{"formula": "Cr5Al", "sg": "Cmmm, No. 65", "xc": "DFT (r2SCAN)", "maximum spin moment within an atomic sphere [μ_B]": 2.58}
{"formula": "CaVGe3", "sg": "P63/mmc, No. 194", "xc": "DFT (r2SCAN)", "maximum spin moment within an atomic sphere [μ_B]": 0.50, "E(best non-AM order) − E(best AM order) [meV per magnetic atom]": -1.6}